{"formula": "Cu", "case": "(111) face, film 12.6 angstroms in thickness", "xc": "LDA", "mean density of states in a window of roughly ±0.2 eV centred on EF [states/eV per atom]": 0.323}
{"formula": "TiSnS4", "sg": "C2/m", "case": "sheet, 2 layers", "xc": "rev-vdW-DF2", "remark": "doubtful", "mean density of states in a window of roughly ±0.2 eV centred on EF [states/eV per atom]": 0.148}
{"formula": "GeLaPt", "sg": "I41md", "case": "(110) face, film 4.6 angstroms in thickness", "xc": "PBE", "mean density of states in a window of roughly ±0.2 eV centred on EF [states/eV per atom]": 0.570}
{"formula": "NiRuSi4", "sg": "P4/mmm", "case": "(101) face, film 15.9 angstroms in thickness", "xc": "r2SCAN+rVV10", "remark": "doubtful: the cells may differ in a second way, such as a distortion that only some of them made, so their differences needn't come from the stated change", "mean density of states in a window of roughly ±0.2 eV centred on EF [states/eV per atom]": 0.272}
{"formula": "FeMoP", "sg": "Pnma", "case": "(100) face, film 5.9 angstroms in thickness", "xc": "PBE", "remark": "doubtful", "mean density of states in a window of roughly ±0.2 eV centred on EF [states/eV per atom]": 1.477}
{"formula": "CdI2-type FeI2", "case": "sheet, number of layers: 1", "xc": "r2SCAN+rVV10", "remark": "not the ground state", "mean density of states in a window of roughly ±0.2 eV centred on EF [states/eV per atom]": 0.887, "spin polarization ratio near the Fermi energy [%]": -100, "maximum spin magnetic moment on a single atom [μB]": 3.505}
{"formula": "hcp Ir", "case": "(10-10) face, film 7.1 angstroms in thickness", "xc": "WC", "mean density of states in a window of roughly ±0.2 eV centred on EF [states/eV per atom]": 1.424}
{"formula": "TaS2", "sg": "R-3m", "case": "sheet, 2 layers", "xc": "MS2", "mean density of states in a window of roughly ±0.2 eV centred on EF [states/eV per atom]": 0.467}
{"formula": "Ge2HfSi2Ti", "sg": "C2", "case": "(100) face, film 4.4 angstroms in thickness", "xc": "PBE", "mean density of states in a window of roughly ±0.2 eV centred on EF [states/eV per atom]": 0.664}
{"formula": "NiZnS4", "sg": "P21/c", "case": "(010) surface, 5.7 Å film", "xc": "r2SCAN", "mean density of states in a window of roughly ±0.2 eV centred on EF [states/eV per atom]": 0.597}
{"formula": "CNTi2", "sg": "Pmmn", "xc": "PBEsol", "mean density of states in a window of roughly ±0.2 eV centred on EF [states/eV per atom]": 0.283}
{"formula": "AgCo", "sg": "R-3m", "case": "(11-20) face, film 6.8 angstroms in thickness", "xc": "PBE", "mean density of states in a window of roughly ±0.2 eV centred on EF [states/eV per atom]": 1.077, "spin polarization ratio near the Fermi energy [%]": -68.88, "maximum spin magnetic moment on a single atom [μB]": 1.874}
{"formula": "MoW2", "sg": "P-3m1", "xc": "PBE", "mean density of states in a window of roughly ±0.2 eV centred on EF [states/eV per atom]": 0.490, "⟨vF⟩ [10⁵ m/s]": 7.994}
{"formula": "Mo3W4", "sg": "I4/mmm", "case": "(101) face, film 9.3 angstroms in thickness", "xc": "PBEsol", "remark": "doubtful", "mean density of states in a window of roughly ±0.2 eV centred on EF [states/eV per atom]": 0.794}
{"formula": "Pt", "xc": "PBEsol", "mean density of states in a window of roughly ±0.2 eV centred on EF [states/eV per atom]": 1.767, "⟨vF⟩ [10⁵ m/s]": 4.371}
{"formula": "orthorhombic AsCr", "case": "(100) face, film 11.2 angstroms in thickness", "xc": "PBEsol", "remark": "doubtful: the cells may differ in a second way, such as a distortion that only some of them made, so their differences needn't come from the stated change", "mean density of states in a window of roughly ±0.2 eV centred on EF [states/eV per atom]": 0.686, "spin polarization ratio near the Fermi energy [%]": 31.97, "maximum spin magnetic moment on a single atom [μB]": 3.102}